The (010) face of monoclinic Mn2O7Ta2 [#12] (8.9 Å thick layer) was studied in r2SCAN (remark: not the ground state), where its IP equals 5.53 eV.

Within r2SCAN, the (11-20) surface of InAl3P2Sb2 [P3m1] (6.3 Å film) is found to have an IP of 5.36 eV.

Within MS0, the (11-20) face of trigonal CaGeO6Se [#149] (4.9 Å thick layer) is found to have an IP of 6.66 eV.

The (010) face of monoclinic Ba6PtS5 [#12] (6.7 Å thick layer) was studied in r2SCAN, where its IP equals 3.65 eV.